## Sc$_5$CuO$_8$ (space group #5), (1 1 0) face
r2SCAN results
surface energy: 1.24 J/m²

## CuCd(OH)Cl2 (space group P-3m1)
HSE06 results
calculated least direct gap: 1.58 eV
calculated band gap with spin-orbit coupling: 1.55 eV